First-principles data

## amorphous In-Ga oxide (In:Ga = 1:1), Ga atom (bonded to 4 O at 1.83 to 1.85 Å), defect-free, quenched sample 4
r2SCAN with semicore states results
remark: such values missed their lab check; a learned potential made the glass
⁷¹Ga C_Q: 14.0 MHz

## Σ29 (423)[11-2] symmetric tilt grain boundary in fcc Au
LAK + Landauer transport results
remark: the same calculation in r2SCAN missed its lab check
specific resistance: 0.289 fΩ m²
⟨R⟩, average electron reflection probability: 20.1 %
Landauer–Büttiker conductance per unit area: 0.6935 ×10¹⁵ S/m²

## NiAl in Pm-3m, #221, freestanding 1.07-nm-thick (111)-oriented thin film, 13 atomic layers, Al-terminated on both sides, ordered F adlayer of 7.1 atoms/nm² on the top surface, T = 300 K, transport along [1-21]
DFT (r2SCAN) results
remark: not checked against measurements
ballistic conductance normalised to width: 9.09 G₀/nm
ballistic conductance per unit cross-sectional area: 0.656 ×10¹⁵ S/m²
ballistic conductance per area normalized to the bulk value: 0.627
electrical conductivity normalized to the bulk value for the same constant relaxation time: 0.510
G_bal/G_bal,clean along the same crystal direction: 0.967

## amorphous InGaZnO4 (cooled at 270 K/ps), O atom (bonded to 2 In and 1 Ga; 3.07 Å from the defect) at interstitial H (charge +1; as a hydroxyl; nearest metals Zn at 2.6 Å, In at 2.6 Å, In at 2.7 Å, Ga at 3.4 Å and Ga at 3.4 Å)
DFT (r2SCAN) results
remark: not checked against measurements; a learned potential made the glass; without the cell's charged background, about 0.2 eV higher per unit of positive charge; with the core hole its sign may differ
initial-state ΔBE(O 1s) vs. the O mean in the defect-free film: 0.44 eV
defect-induced initial-state shift in the O 1s binding energy of the same atom: -0.03 eV

## a-Al2O3 with an OH site density of 7.2 sites/nm², reaction [C2H5O]* + Ru(EtCp)2 → EtCp* + [C2H5O]Ru(EtCp) (Ru(EtCp)2 = bis(ethylcyclopentadienyl)ruthenium) at a full inhibitor layer of ethanol (bound by EtOH + OH* → C2H5O* + H2O; 5.4 per nm²), 10 Pa gas pressure, 1.11 nm² cell
transition-state theory on optB88-vdW//r2SCAN+rVV10 results
remark: not checked against measurements; from a constrained structure, not a true saddle; one patch of a glass that a learned potential made; the final products' energy is unknown; the slab has a lower form; with estimated vibrations
common logarithm of the net per-site reaction rate in s⁻¹ at 150 °C, competition from other reactions ignored: -47.3
common logarithm of the net per-site reaction rate in s⁻¹ at 250 °C, competition from other reactions ignored: -38.7
common logarithm of the net per-site reaction rate in s⁻¹ at 350 °C, competition from other reactions ignored: -32.9

## NiSi in Pnma, #62, isostructural with MnP, axes chosen so that b < a < c, pulled parallel to [100], only the axial stress nonzero
DFT-PBEsol results
remark: not well converged with the k-mesh, so an early peak may not be real
true stress at 15% tensile strain: 10.8 GPa
true stress at 17.5% tensile strain: 13.6 GPa
true stress at 20% tensile strain: 16.1 GPa
true stress at 22.5% tensile strain: 18.2 GPa
true stress at 25% tensile strain: 19.3 GPa
true stress at 26.2% tensile strain: 18.9 GPa

## a-HfO2 with an OH site density of 6.7 sites/nm², reaction InMe3 → InMe2* + Me* (InMe3 = trimethylindium), slab cell with a surface area of 1.19 nm²
optB88-vdW//r2SCAN+rVV10 results
remark: r2SCAN+rVV10 missed its lab check on barriers; one patch of a glass that a learned potential made; the saddle may be that of another motion
reaction barrier from the adsorbed state: 0.40 eV
apparent activation energy relative to the separated reactants: -0.76 eV

## Σ11 (113)[1-10] symmetric tilt grain boundary in fcc Ir, pulled along its normal at 0 K with the lateral lattice held, 22-site bicrystal 2.7 Å across at its narrowest with boundaries 13 Å apart, 450 eV cutoff, strain counted from the clean bicrystal's length
DFT (r2SCAN) results
distance between the Ir-Ir neighbours that the load stretches most (at the highest stress): 2.87 Å
radius of the largest void, to the nearest nucleus (at the highest stress): 2.1 Å
largest lateral slip between neighbouring atoms (at the highest stress): 0.1 Å

## RhO(hfac)(ads) on Rh(211), hfac: hexafluoroacetylacetonate
rev-vdW-DF2 results
max. C-F bond length (adsorbate): 1.36 Å

## pristine W(110) compared with an amorphous Si3N4 surface carrying 4.3 NH2 and 4.3 NH groups per nm², initial uptake of MoOF4 after the inhibitor (dimethylamino)trimethylsilane (100 Pa; a full layer wherever it stays), precursor gas at 10 Pa
transition-state theory on r2SCAN+rVV10 (no better than guessing on published processes) results
remark: this method missed its lab check on sticking probabilities; first steps on ideal surfaces, not a film's selectivity; one patch of a glass that a learned potential made; the slab has a lower form; this approach missed its lab check on selectivity; uptake on W(110) may be too low
log10[uptake rate on W(110) / uptake rate on Si3N4] at 250 °C: 0.0

## bixbyite In2O3 in Ia-3, Na on In's site, charge -1, spin 1/2, on the In site with 6 O at a mean 2.18 Å, about C1 symmetry, nucleus: O with 4 In at 2.17 to 2.24 Å, 2.68 Å from the atom with the most spin
PBEsol on HSE06 geometries results
remark: this charge is never the stable one
isotropic hyperfine interaction with the oxygen-17 nucleus: -0.59 MHz
axial component of the ¹⁷O hyperfine tensor, (A∥ − A_iso)/2: -13.2 MHz
¹⁷O quadrupolar coupling constant C_Q: -1.75 MHz
spin-up minus spin-down electron count in the atom's Voronoi cell: 0.081 electrons

## amorphous Si52N56H16 (a model of Si-rich SiN:H at 13 at.% H concentration), reaction Si-H + HF → Si-F + H2 of one molecule with one Si-H bond, single representative site, d(Si–H) = 1.47 Å, attacked Si coordination: 1 H + 3 N, leaving H coordination: 1 Si
r2SCAN+rVV10 results
remark: barely checked against measurements; the glass is a bond-switching model; probably about 0.2 eV too low, to judge by coupled cluster on molecules
TS energy (relative to the isolated molecule and bare glass): 1.05 eV
barrier height from the molecule's lowest-energy configuration adjacent to the bond: 0.90 eV

## H-saturated Ge(100)-2×1 (two H per dimer, one on each Ge), band of the C-H stretch of CH2 bonded to C and N (mixed with the symmetric C-H stretch of CH3 bonded to N; antisymmetric C-H stretch of CH2 bonded to C and N; the lower in wavenumber of 2 such; one mode per cell) at the reacting site after the step Ge-H* + Hf(NEtMe)4 → Ge-Hf(NEtMe)3* + HNEtMe, A_cell = 1.3 nm²
rev-vdW-DF2 results
remark: the product may have lower forms
harmonic frequency: 2868 cm⁻¹

## zinc-blende GaAs in F-43m, Si on Ga's site, charge +1
DFT-PBEsol results
Si–As interatomic distance (4 closest As neighbours): 2.40 Å
Si–As stretching force constant for the 4 nearest As neighbors: 6.2 eV/Å²

## CH3CH2C adsorbed on the silicon-terminated (021) face of the C49 polymorph of TiSi2 (a axis shortest, b axis longest)
r2SCAN+rVV10//rev-vdW-DF2 results
remark: the same calculation in rev-vdW-DF2 missed its lab check
formation energy referenced to gas-phase CH4 and H2: 2.11 eV

## an extra Al atom in amorphous Si2N2O, charge 0, mean over cells
DFT (r2SCAN) results
remark: not checked against measurements; a learned potential made the glass; a saddle is unconfirmed; a lower path may be missing; charge or spin leaves the guest in some cells; the guest binds to a flaw of the glass in some cells
ΔE‡ for 10 Å migration from the lowest-energy site: 4.49 eV

## dissociation of adsorbed CHCCHCO into adsorbed CCCHCO and H on Co(0001)
harmonic transition-state theory on rev-vdW-DF2 results
remark: this method missed its lab check on barriers
log10(k_1/s⁻¹), forward step, T = 200 °C: 3.7
log10(k_1/s⁻¹), forward step, T = 300 °C: 5.5
log10(k_1/s⁻¹), forward step, T = 400 °C: 6.7
log10 of the reverse rate constant in s⁻¹ at 300 °C, per site at unit coverages: 7.6
log10 γ at 300 °C, γ = reaction probability per gas-surface collision: 0.0

## In-Ga-Zn oxide (amorphous, 1:1:2 metal atomic ratio), O atom (of those within 4 Å) whose 1s level changes most at an O vacancy (charge +2)
r2SCAN with a full core hole results
remark: such values missed their lab check; a learned potential made the glass; some sites aren't minima in HSE06; most sites include a lasting rearrangement of the glass
16-site average of the O K-shell photoabsorption threshold E_th (0.25 Mb crossing, 1 eV smearing, calibrated to the experimental ZnO peak position): 531.78 eV
onset energy E_onset of the O K absorption edge at 0.25 Mb (smallest of 16 site values, 1 eV broadening, calibrated against the measured ZnO peak): 530.92 eV
maximum O K-edge absorption onset over 16 sites (cross-section threshold 0.25 Mb, 1 eV broadening, calibrated to the measured ZnO peak): 532.76 eV
1σ spread in the O K-edge onset energy across 16 sites: 0.52 eV
site-averaged O K-edge XANES centroid (16 sites, range 528–548 eV, broadening 1 eV, aligned to the experimental ZnO peak): 538.44 eV
O K-edge NEXAFS centroid position over 528–548 eV, lowest among 16 sites, after broadening by 1 eV and aligning to the peak measured for ZnO: 538.04 eV

## gas-phase dissociative electron attachment e⁻ + SiMe2Br → SiMeBr⁻ + CH3
CCSD(T)//ωB97X-D3(BJ) results
remark: not checked against measurements
thermochemical threshold at 0 K: 1.36 eV

## a-SiO2 with an OH site density of 4.1 sites/nm², reaction O-H* + HfCl4 → O-HfCl3* + HCl at a full inhibitor layer of (dimethylamino)trimethylsilane (bound by SiMe3(NMe2) + H* → SiC3H9* + C2H7N; 2.8 per nm²), slab cell with a surface area of 1.45 nm²
r2SCAN+rVV10 results
remark: one patch of a glass that a learned potential made; the slab has a lower form
q_Bader of the reacting O atom at the transition state: -1.50 e
q_Bader of the reacting H atom at the transition state: 0.44 e
q_Bader of the reacting Hf atom at the transition state: 2.53 e
q_Bader of the reacting Cl atom at the transition state: -0.46 e

## the gas-phase ion-pair formation e⁻ + Si(NMe2)2(NEtMe) → Si(NMe2)2⁺ + NEtMe⁻ + e⁻
B2GP-PLYP-D3(BJ)//ωB97X-D3(BJ) results
remark: not checked against measurements
thermochemical threshold at 0 K: 8.81 eV

## bcc Mo symmetric tilt Σ9 (114)/[1-10] GB with Nb solute, 1 solute atom per 0.84 nm²
RPBE results
remark: the same calculation in r2SCAN missed its lab check
solute binding energy at the most stable site relative to a substitutional site in bulk Mo, negative if bound: -0.49 eV

## OH⁻ attack on Si(SiH3)2(OH)-H (a cluster representing silicon) with Si–H cleavage in water, associative attack at 1 molar etchant, with 3 more water molecules included explicitly
ωB97M-V/C-PCM//B3LYP-D4 results
remark: this method missed its lab check
Gibbs energy change ΔG for forming the prereaction complex from the separated reactants at 25 °C: -16.9 kJ mol⁻¹
Gibbs free energy change at 25 °C from the separated reactants to transition state 1 (Si-O bond-forming step): 32.0 kJ mol⁻¹
Gibbs free energy change for forming the intermediate adduct from the separated reactants at 25 °C: 6.8 kJ mol⁻¹
ΔG‡ of TS2 measured from the separated reactants at 25 °C (Si–H scission and 2 H transfers): 31.4 kJ mol⁻¹
free energy of the product complex with respect to the isolated reactants at 25 °C: -90.1 kJ mol⁻¹

## isolated neutral P–Os atom pair, lowest-lying state found, central collision (b = 0), energy in the centre-of-mass frame
scalar-relativistic Hartree-Fock results
remark: not checked against measurements; lacks spin-orbit coupling, which matters here
distance of closest approach at 1 eV: 1.845 Å
distance of closest approach at 3 eV: 1.728 Å
distance of closest approach at 10 eV: 1.526 Å
distance of closest approach at 30 eV: 1.313 Å
distance of closest approach at 100 eV: 1.049 Å
distance of closest approach at 300 eV: 0.814 Å

## Si(110), with one H on each top Si atom, reaction Si-H* + PH2(tBu) → Si-PH(tBu)* + H2 (PH2(tBu) = (tert-butyl)phosphine), 1.25 nm² cell
HSE06-D3(BJ)//r2SCAN+rVV10 results
remark: r2SCAN+rVV10 missed its lab check on barriers
reaction barrier from the adsorbed state: 1.91 eV
apparent activation energy relative to the separated reactants: 1.53 eV

## gaseous AlMe2(NEtMe), name: (ethylmethylamido)dimethylaluminium
ωB97X-D3(BJ) results
Hirshfeld partial charge on aluminum: 0.56 e
Hirshfeld charge on each CH3 ligand: -0.19 e
Hirshfeld partial charge on the ethylmethylamino group: -0.18 e

## Cu in Fm-3m, #225, Mo solute atom at the (100) surface, unreconstructed vicinal (9 -1 1) surface, steps along [011], terrace width 11.4 Å, one Mo atom per 7.6 Å of step length
r2SCAN+rVV10 on rescaled PBEsol geometries results
remark: not checked against measurements; a single point with large forces left, so relaxing it would change the energy; relaxed with another moment than this method's
terrace-to-step segregation energy (lowest-energy site on each, positive for enrichment at steps): 0.24 eV
step energy change Δβ per unit length (Mo moved from terrace to step): -32 meV/Å
log10 enrichment factor of the preferred step site over the preferred terrace site from dilute-limit Boltzmann statistics at 25 °C: 4.1
log10 enrichment factor of the preferred step site over the preferred terrace site from dilute-limit Boltzmann statistics at 200 °C: 2.6
log10 enrichment factor of the preferred step site over the preferred terrace site from dilute-limit Boltzmann statistics at 400 °C: 1.8

## S in place of one Ru atom 1.3 Å below the Al-terminated RuAl(100) surface
rev-vdW-DF2 results
remark: metastable, as the impurity lies over 1 eV lower away from the site
S z-coordinate relative to the top atoms of the clean slab (positive towards vacuum): -1.66 Å
S offset from the lattice site: 0.66 Å
minimum S–Al interatomic distance: 2.30 Å
minimum S–Ru interatomic distance: 2.51 Å
Bader effective charge of S: -1.20 e
maximum host-atom displacement Δr_max: 0.33 Å

## zinc-blende SiC, arsenic at an interstitial site (As_i), RTA at 300 K, q = +1, S = 2/2, n_def = 1×10²⁰ cm⁻³, without phonon–carrier scattering
HSE06 (partly with r2SCAN force constants) + T-matrix and Boltzmann transport results
remark: the same calculation in r2SCAN missed its lab check on dopants that give free carriers; the defect's scattering is probably a little low; leaves out scattering by the defect's spin or reorientation; may not be converged in the phonon mesh; rough, as a distortion around the defect is nearly unstable
50% accumulation frequency of the lattice thermal conductivity: 1.9 THz
phonon mean free path at 50% cumulative thermal conductivity: 2300 nm

## ε-CoSi, phosphorus at the cobalt position (P_Co)
DFT (r2SCAN) results
remark: not checked against measurements
lowest principal value of the force dipole tensor (positive when it dilates the crystal): 4.7 eV
second-largest principal component of the elastic dipole tensor (positive if the defect expands the lattice): 10.7 eV
largest principal value of the elastic dipole tensor (positive for lattice expansion): 20.1 eV

## isolated neutral Ar–Cr atom pair, zero of energy at infinitely separated atoms, lowest electronic state obtained
scalar-relativistic ωB97M-V results
remark: not checked against measurements
interatomic potential at 0.2 Å: 8297.4 eV
interatomic potential at 0.25 Å: 5258.2 eV
interatomic potential at 0.3 Å: 3449.4 eV
interatomic potential at 0.35 Å: 2351.8 eV
interatomic potential at 0.4 Å: 1647.7 eV
interatomic potential at 0.45 Å: 1185.5 eV

## amorphous In-Ga-Zn oxide (In:Ga:Zn = 4:1:1), Zn atom (bonded to 4 O at 1.92 to 2.08 Å), defect-free, quenched sample 3
LAK on r2SCAN geometries results
remark: such values missed their lab check; a learned potential made the glass
nuclear quadrupole coupling constant C_Q of ⁶⁷Zn: 23.8 MHz